Simulation summary

When the N_O substitutional defect near the Al$_{2}$O$_{3}$/Al$_{0.25}$Ga$_{0.75}$N(0001) interface (Al$_{0.25}$Ga$_{0.75}$N(000$\bar{1}$)/a-Al$_{2}$O$_{3}$, N face, interface 2, 1.7 Å into a-Al$_{2}$O$_{3}$, site coordinated by 3 Al) is calculated with TASK (remark: one site in one model; the defect moves or rebonds away from this site; the same calculation in HSE06 missed its lab check), the transition level above valence band of Al0.25Ga0.75N (0/-1) is 0.67 eV.
When N-on-O substitution near the SiO$_{2}$/polar Al$_{0.25}$Ga$_{0.75}$N interfaces (interface 1, a-SiO$_{2}$ on the metal face of Al$_{0.25}$Ga$_{0.75}$N(0001), 2.2 Å into the SiO$_{2}$, site coordinated by 2 Si) is calculated with HSE (remark: one site in one model; includes a wider rearrangement of the stack; this method missed its lab check), the transition level above valence band of Al0.25Ga0.75N (+2/+1) is 0.85 eV, the transition level below conduction band of Al0.25Ga0.75N (+2/+1) is 2.87 eV, the transition level above valence band of amorphous SiO2 (+2/+1) is 1.85 eV, the transition level below conduction band of amorphous SiO2 (+2/+1) is 5.62 eV, the transition level above valence band of Al0.25Ga0.75N (0/-1) is 1.29 eV and the transition level below conduction band of Al0.25Ga0.75N (0/-1) is 2.43 eV.